{"formula": "ZnSnO2", "sg": "P4mm, No. 99", "xc": "rVV10", "remark": "without LO-TO splitting", "top zone-centre optical mode [1/cm]": 500}
{"formula": "YSc4In2N7", "sg": "R3m, No. 160", "case": "-3% biaxial strain in the (11-20) plane", "xc": "DFT (PBEsol)", "reciprocal of the direction-averaged inverse hole effective mass [m_0]": 0.396, "E_strained − E_unstrained [meV atom⁻¹]": 30.48, "avg. in-plane stress (+ = tension) [GPa]": -13.88}
{"formula": "LaSbSc2O6", "sg": "R32, No. 155", "xc": "DFT (PBEsol)", "atomic volume [Å³ per atom]": 13}
{"formula": "Sr2SnNbO6", "sg": "P4/mmm, No. 123", "xc": "DFT (PBE)", "remark": "doubtful: it includes the strain energy of another functional's geometry", "ΔHf [eV/atom]": -2.4}
{"formula": "PtCuAl", "sg": "Imma", "xc": "PET-OMat-S (machine-learned potential)", "polycrystalline shear modulus in the Voigt-Reuss-Hill approximation [GPa]": 52.14, "polycrystalline Young's modulus (Hill) [GPa]": 140.5, "νH": 0.347, "longitudinal wave velocity of the polycrystalline aggregate [km s⁻¹]": 4.583, "transverse acoustic velocity vT in polycrystalline form [km s⁻¹]": 2.216, "θD from the mean sound velocity [K]": 301.4}
{"formula": "HfSnSi2O8", "sg": "Pmmm, No. 47", "xc": "HSE06@PBE", "calculated bandgap energy [eV]": 3.9}
{"formula": "MnVAsSb", "sg": "P3m1, No. 156", "xc": "DFT (PBE)", "N(E) within ~0.2 eV of EF [states/eV per atom]": 0.713, "Fermi velocity averaged over the Fermi surface [10⁵ m/s]": 2.090, "spin polarisation near the Fermi level [%]": -10.26, "maximum local spin moment [μB]": 2.775}
{"formula": "NaGaSe2", "sg": "P-6m2, No. 187", "xc": "DFT-LDA", "remark": "doubtful: it includes the strain energy of another functional's geometry", "ΔHf [eV/atom]": -0.2}
{"formula": "rutile TiO2", "sg": "P42/mnm", "xc": "HSE06 hybrid DFT", "calculated bandgap energy [eV]": 3.3, "observed": "band gap = 3.02 eV (rutile)"}
{"formula": "ZrS2", "sg": "Pca21", "case": "-0.75% uniaxial strain along [100]", "xc": "GFN1-xTB (tight binding)", "remark": "doubtful", "conduction-band effective mass [m_0]": 2.73}
{"formula": "Sn2Ge3Te5", "sg": "C2/m, No. 12", "case": "+1.5% biaxial strain in the (001) plane, other dimensions held", "xc": "rev-vdW-DF2", "E_strained − E_unstrained [meV atom⁻¹]": 4.678, "avg. in-plane stress (+ = tension) [GPa]": 1.590}
{"formula": "Pt2SnSi", "sg": "Pmn21", "case": "+2% biaxial strain in the (001) plane", "xc": "PET-OMAD-S (machine-learned potential)", "E_strained − E_unstrained [meV atom⁻¹]": 8.125, "avg. in-plane stress (+ = tension) [GPa]": 3.684}
{"formula": "TaCrP", "sg": "Pnma, No. 62", "xc": "DFT (PBE)", "atomic volume [Å³ per atom]": 14}
{"formula": "GaB5N4P2", "sg": "Cm", "xc": "GFN1-xTB (tight binding)", "atomic volume [Å³ per atom]": 13}
{"formula": "Ba2TaTiO6", "sg": "P4/mmm, No. 123", "xc": "MACE-MPA-0 (machine-learned potential)", "polycrystalline shear modulus in the Voigt-Reuss-Hill approximation [GPa]": 86.63, "polycrystalline Young's modulus (Hill) [GPa]": 216.8, "elastic stiffness c11 [GPa]": 292.1, "elastic stiffness c12 [GPa]": 99.20, "elastic stiffness c13 [GPa]": 87.52, "elastic stiffness c33 [GPa]": 199.9}
{"formula": "C7Sn", "sg": "Cm", "xc": "r2SCAN meta-GGA", "N(E) within ~0.2 eV of EF [states/eV per atom]": 0.205}